the barium manganese fluoride Ba2Mn2F11 (P32, No. 145) was studied in r2SCAN+U shifted to the HSE06 gap, where its refractive index at long wavelengths equals 1.63, its electronic permittivity equals 2.64, its refractive index at 589 nm equals 1.67, its birefringence at long wavelengths equals 0.013, its birefringence at 589 nm equals 0.021 and its Abbe number equals 11.
Within r2SCAN+U shifted to the HSE06 gap, GeVO4 (I-4) is found to have a refractive index at long wavelengths of 1.71, an electronic permittivity of 2.92, a refractive index at 589 nm of 1.76, a birefringence at long wavelengths of 0.002, a birefringence at 589 nm of 0.003 and a Abbe number of 17.
Within r2SCAN+rVV10 shifted to the HSE06 gap, Rb2Ag2US4 (C2/m) is found to have a refractive index at long wavelengths of 2.24, an electronic permittivity of 5.03, a refractive index at 589 nm of 2.37, a birefringence at long wavelengths of 0.170, a birefringence at 589 nm of 0.249 and an onset of direct absorption at 1 per μm of 2.61 eV.
Within r2SCAN+rVV10 shifted to the HSE06 gap, C20H28N2O4 (P-1, No. 2) is found to have a refractive index at long wavelengths of 1.79, an electronic permittivity of 3.20, a refractive index at 589 nm of 1.86, a birefringence at long wavelengths of 0.440, a birefringence at 589 nm of 0.560 and a Abbe number of 13.
Within r2SCAN+rVV10 shifted to the HSE06 gap, LiScPaSe4 (Imma) is found to have a refractive index at long wavelengths of 2.41, an electronic permittivity of 5.79, a refractive index at 589 nm of 2.62, a birefringence at long wavelengths of 0.025, a birefringence at 589 nm of 0.154 and an onset of direct absorption at 1 per μm of 1.87 eV.
Within r2SCAN shifted to the HSE06 gap, RaPdF4 (Cmc21) is found to have a refractive index at long wavelengths of 1.73, an electronic permittivity of 3.00, a refractive index at 589 nm of 1.79, a birefringence at long wavelengths of 0.178, a birefringence at 589 nm of 0.237 and a Abbe number of 15.
Within r2SCAN shifted to the HSE06 gap+SOC, Br6Cs2Po (Fm-3m, No. 225) is found to have a refractive index at long wavelengths of 2.17, an electronic permittivity of 4.71, a refractive index at 589 nm of 2.45, an onset of direct absorption at 1 per μm of 2.57 eV, a calculated onset above band gap of 0.18 eV and an onset of direct absorption at 10 per μm of 2.67 eV.
Cl2O8Se3Sr3 (Pnma, No. 62) was studied in r2SCAN shifted to the HSE06 gap, where its refractive index at long wavelengths equals 1.81, its electronic permittivity equals 3.28, its refractive index at 589 nm equals 1.84, its birefringence at long wavelengths equals 0.073, its birefringence at 589 nm equals 0.077 and its Abbe number equals 38.